Si₄CGe₃ in Amm2
functional: LDA
formation energy: 0.25 eV per atom

Sc₂SbTe in R3m
functional: SCAN+rVV10
formation energy: -1.12 eV per atom

CaNiZn4 in P-6m2
functional: BLYP
formation energy: -0.30 eV per atom

LaLuScMg₃ in I4/mmm
functional: HSE06
formation energy: -0.08 eV per atom

stannite-type Cu₂ZnSiTe₄
functional: LAK
remark: doubtful: it includes the strain energy of another functional's geometry
formation energy: -0.24 eV per atom

MgV₄GaC₂ in P6̄m2
functional: r2SCAN+SOC
formation energy: -0.48 eV per atom

LuSc2AlO6 in R3
functional: MACE-MPA-0 (machine-learned potential)
formation energy: -3.53 eV per atom

In2AsBi in I-42d
functional: MS0
formation energy: -0.12 eV per atom

Ba₂AsPS₆ in R3
functional: MACE-MPA-0+D3(BJ) (machine-learned potential)
remark: doubtful
formation energy: -1.14 eV per atom

BaSr₂Cd in I4/mmm
functional: HSE06
formation energy: -0.17 eV per atom

BaCu2GaGe in I-4m2
functional: LDA+SOC
remark: doubtful: it includes the strain energy of another functional's geometry
formation energy: -0.23 eV per atom

ZrPt₂Se₃Te₃ in P3m1
functional: LDA
remark: doubtful: it includes the strain energy of another functional's geometry
formation energy: -0.54 eV per atom

CuHg₂BS₄ in I4̄
functional: LDA
formation energy: -0.36 eV per atom

Ba₂ZnTeO₆ in Fm3̄m
functional: r2SCAN
formation energy: -2.21 eV per atom

Cd₂HgO₃ in R3̄m
functional: r2SCAN+D3(BJ)-ATM
formation energy: -1.00 eV per atom

CaMgSi in P63mc
functional: r2SCAN
formation energy: -0.42 eV per atom

LaPt4Zn in F-43m
functional: PET-OMAD-S (machine-learned potential)
formation energy: -0.69 eV per atom

Cd₂Ga₂O₅ in R3m
functional: HSE06
remark: doubtful: it includes the strain energy of another functional's geometry
formation energy: -1.40 eV per atom

RbSrAs in P4/nmm
functional: HSE06
formation energy: -0.88 eV per atom

Zr₂ZnIn in Cmmm
functional: HSE06
remark: doubtful: it includes the strain energy of another functional's geometry
formation energy: -0.31 eV per atom

Fe₆GaGe in P4/mmm
functional: PBEsol
formation energy: -0.14 eV per atom

InAl₇N₅AsP₂ in Pm
functional: LDA
formation energy: -0.85 eV per atom

Sb₂S₅ in C2/c
functional: optB86b-vdW
remark: doubtful: it includes the strain energy of another functional's geometry
formation energy: -0.04 eV per atom

WRh₂Cu in I4/mmm
functional: RPA@r2SCAN
formation energy: -0.14 eV per atom

NiPtCu₈ in P4/m
functional: r2SCAN+rVV10
formation energy: -0.04 eV per atom

Ba₄Mg₂CuAuSn₄ in Imm2
functional: r2SCAN+SOC
formation energy: -0.60 eV per atom

K₂CdSnS₃Se in Cm
functional: PET-MAD-S 1.6 (machine-learned potential)
formation energy: -1.00 eV per atom

BaSrC₂O₆ in P2₁/m
functional: r2SCAN+rVV10
formation energy: -2.49 eV per atom

K₂InI₅ in C2
functional: PBEsol
formation energy: -1.16 eV per atom

CuInSiTe₄ in I4̄
functional: LDA
remark: doubtful: it includes the strain energy of another functional's geometry
formation energy: -0.09 eV per atom

TiVAs in P4/nmm
functional: HSE06
formation energy: -0.55 eV per atom

Y₂RuZn₂ in I4/mmm
functional: PBEsol
formation energy: -0.28 eV per atom